(101) surface of α-cristobalite SiO2 at a coverage of 4.9 OCH3 nm⁻², reaction OMe* + MoOCl4 → MoOCl4(OMe)* (bound by one of its O in the place of that OMe), 1.63 nm² surface unit cell, gas-phase pressure of 10 Pa
functional: transition-state theory on rev-vdW-DF2//r2SCAN+rVV10
remark: this method missed its lab check on sticking probabilities; an unconfirmed saddle; with estimated vibrations
Arrhenius activation energy of the surface reaction starting from the adsorbed state at 250 °C: 1.19 eV
decadic logarithm of the rate coefficient in s⁻¹ for reaction out of the adsorbed state at 250 °C: 0.4
log10 of the reverse rate constant in s⁻¹ at 250 °C: 2.2
log10(r_fwd / s⁻¹) per site at 250 °C, reverse reaction neglected: -9.0

clean (100) surface of TiN, reaction Ru(tmm)(CO)3 → Ru(tmm)(CO)2* + CO* (Ru(tmm)(CO)3 = tricarbonyl(trimethylenemethane)ruthenium) at a full inhibitor layer of pentanenitrile (bound by BuCN → C5H8N* + ½ H2; 2.8 per nm²), surface cell area 1.78 nm²
functional: r2SCAN+rVV10
remark: not checked against measurements
final-state energy with products adsorbed, relative to reactants at infinite separation: -0.27 eV

amorphous HfO2 film surface with an areal OH density of 6.7/nm², reaction O-H* + SiCl4 → O-SiCl3* + HCl, 1.19 nm² surface unit cell, gas-phase pressure of 10 Pa
functional: transition-state theory on r2SCAN+rVV10
remark: this method missed its lab check on sticking probabilities; a lower path may exist; an adduct forms first, over the path's highest saddle; one patch of a glass that a learned potential made; the saddle may be that of another motion
log₁₀ of the net reaction rate per surface site (s⁻¹) at 150 °C, side reactions ignored: 1.2
log₁₀ of the net reaction rate per surface site (s⁻¹) at 250 °C, side reactions ignored: 1.1
log₁₀ of the net reaction rate per surface site (s⁻¹) at 350 °C, side reactions ignored: 1.0
log₁₀ of the net reaction rate per surface site (s⁻¹) at 450 °C, side reactions ignored: 1.0

W (110), bare, reaction [C6H5S]* + HfCl4 → Cl* + [C6H5S]HfCl3* at a full inhibitor layer of benzenethiol (bound by PhSH → C6H5S* + ½ H2; 2.0 per nm²), less one molecule per cell,, surface cell area 1.48 nm²
functional: rev-vdW-DF2//r2SCAN+rVV10
remark: not checked against measurements; a higher saddle may lie on the way
energy of the transition state with respect to the separated reactants: -2.04 eV
activation barrier from the adsorbed state: 0.81 eV

bare Ru(0001), reaction Ru(acac)3 → C15H20O6Ru* + H* (by C-H scission; Ru(acac)3 = tris(acetylacetonato)ruthenium), 1.57 nm² cell
functional: r2SCAN+rVV10
C–H separation at the saddle point for the bond that breaks: 1.40 Å
lower bound on the imaginary frequency of the transition state: 723 cm-1
zero-point correction to the activation energy measured from the separated reactants: -0.26 eV

Pt (111), bare, reaction Hf(NMe2)4 → C8H23HfN4* + H* (by C-H scission; Hf(NMe2)4 = tetrakis(dimethylamido)hafnium) at a full inhibitor layer of acetic acid (bound by AcOH → C2H3O2* + ½ H2; 7.2 per nm²), 1.67 nm² surface unit cell, gas-phase pressure of 10 Pa
functional: transition-state theory on rev-vdW-DF2//r2SCAN+rVV10
remark: not checked against measurements; a product has no bond to the surface, and might desorb; an inhibitor lifts off the surface, over an unknown barrier; an unconfirmed saddle; includes a rearrangement of the surface; the inhibitors move aside, over an unknown barrier; with estimated vibrations
log10 of the reverse rate constant in s⁻¹ at 250 °C: -1.5

amorphous Al2O3 film surface with an areal OH density of 7.2/nm², reaction O-H* + Si3H8 → O-SiH2(SiH3)* + SiH4, 1.11 nm² surface unit cell, gas-phase pressure of 10 Pa
functional: transition-state theory on ωB97M-V//r2SCAN+rVV10
remark: r2SCAN+rVV10 missed its lab check on sticking probabilities; includes a surface proton's move; one patch of a glass that a learned potential made; other bonds change too; the slab has a lower form; with estimated vibrations
Arrhenius activation energy of the surface reaction starting from the adsorbed state at 250 °C: 1.09 eV

Mo (110), bare, triisobutylaluminium adsorbed on a full inhibitor layer of aniline (bound by aniline → C6H6N* + ½ H2; 2.6 per nm²), surface cell area 1.54 nm²
functional: r2SCAN+rVV10
remark: not checked against measurements
molecular ΔE_ads (negative for binding): -1.15 eV

Cu2O(100) with bridging OH at an areal density of 5.6/nm², standing in for copper's native oxide, reaction O-H* + HfCl4 → O-HfCl3* + HCl at a full inhibitor layer of 3-hexyne (bound by hexyne + H* → C6H11*; 2.8 per nm²), 1.43 nm² surface unit cell, gas-phase pressure of 10 Pa
functional: transition-state theory on r2SCAN+rVV10
remark: not checked against measurements; a higher saddle may lie on the way; an unconfirmed saddle; the rate leaves out the wait in a deeper state, so may be far too fast; with estimated vibrations
Arrhenius activation energy of the surface reaction starting from the adsorbed state at 250 °C: 0.83 eV
decadic logarithm of the rate coefficient in s⁻¹ for reaction out of the adsorbed state at 250 °C: 5.1

β-Si3N4(0001) with 6.0 OH and 6.0 NH per nm², carrying the product of O-H* + Ru(dmpd)2 → O-Ru(dmpd)* + Hdmpd, reaction Ru(dmpd)* + H2 → RuH(dmpd)* + H* (with that H on an atom that held the fragment), 1.50 nm² surface unit cell, gas-phase pressure of 10 Pa
functional: transition-state theory on HSE06-D3(BJ)//r2SCAN+rVV10
remark: not checked against measurements; the precursor's own reaction is doubtful; the slab has a lower form
decadic logarithm of the rate coefficient in s⁻¹ for reaction out of the adsorbed state at 250 °C: 7.6

hydrogen-terminated silicon (110) surface with one H atom on each topmost Si, reaction Si-H* + RuO4 → Si-(RuO4·H)*, surface cell area 1.25 nm²
functional: optB88-vdW//r2SCAN+rVV10
remark: not checked against measurements
final-state energy with products adsorbed, relative to reactants at infinite separation: -2.66 eV

bare Rh(111), reaction Ru(EtCp)2 → C14H17Ru* + H* (by C-H scission; Ru(EtCp)2 = bis(ethylcyclopentadienyl)ruthenium) at a full inhibitor layer of (dimethylamino)trimethylsilane (bound by SiMe3(NMe2) → SiC5H14N* + ½ H2; 2.0 per nm²), less one molecule per cell,, 0.99 nm² cell
functional: r2SCAN+rVV10
remark: r2SCAN+rVV10's magnetism here may be an artefact
reacting C-H distance at the transition state: 1.46 Å
reacting H-Rh distance at the transition state: 1.61 Å
reacting C-Rh distance at the transition state: 2.03 Å